According to rev-vdW-DF2, AlCl3 adsorbed on Al-terminated θ-CuAl2(001) precovered with 2.2 Me-amd per nm² (1.83 nm² cell, Me-amd: N,N'-dimethylacetamidinate) (remark: this method missed its lab check on clean surfaces; the layer has a lower arrangement that the search missed; the clean surface's cell may differ in width) has a change in adsorption energy from the clean surface (positive if weaker) of -0.42 eV.

At the rev-vdW-DF2//r2SCAN+rVV10 level, the reaction La-O-H* + LaCp3 → La-O-La(C5H5)2* + CpH (next cycle's ligand exchange; following O-H* + LaCp3 → O-La(C5H5)2* + CpH and then O-La(C5H5)2* + H2O → O-La(C5H5)(OH)* + CpH and then O-La(C5H5)(OH)* + H2O → O-La(OH)2* + CpH; the grafted La is bonded to two O and two OH of the surface) on α-cristobalite SiO2(101) surface with 4.9 single silanol groups/nm² (1.63 nm² cell) (remark: not checked against measurements; the reference surface relaxed to a lower form; the starting fragment isn't quite the equation's) shows an adsorption energy before reaction (negative if bound) of -1.49 eV, a reaction energy (from the separated reactants to the separated products) of -0.76 eV, a reaction energy (from the separated reactants to the adsorbed products, before desorption) of -1.18 eV and a desorption energy of the gaseous product of 0.42 eV.